Simulation summary

formula & space group & system & theory & theoretical maximum gap around the Fermi energy [eV] & theoretical electronic gap between occupied and empty levels [eV] \\
\hline
ordered In0.5Ga0.5S & #187 & - & HSE06 & 1.914 & 1.914 \\
Ge2CO2 & #119 & neutral Ge(C) center, 25-atom supercell & HSE06@PBE & 1.415 & 1.415 \\